Simulation summary

1. Ru(10-10) at a terrace loading of 6.5 Cl/nm², etch step *RuO2Cl + *Cl → RuO2Cl2(g) (the Ru is an adatom, and takes Cl from the terrace), 0.92 nm² surface cell: r2SCAN+rVV10 (remark: r2SCAN+rVV10's magnetism here may be an artefact; the saddle may be that of another motion) Bader charge of the reacting Cl atom at the transition state -0.45 e